Simulation summary

crystal, symmetry, functional, energy of mixing from Cd4Se3Te and Cd4S3Te in the Cm structure [meV/atom]
ordered CdSe0.25S0.5Te0.25, Cm, LDA, 1.315